Within r²SCAN+rVV10, SiMe3Cl adsorbed on Si(100)-(2×1), with one H on each dimer atom (coverage 0.85 per nm², intact) is found to have a smallest interatomic distance between non-bonded adsorbate H and surface H atoms of 2.35 Å.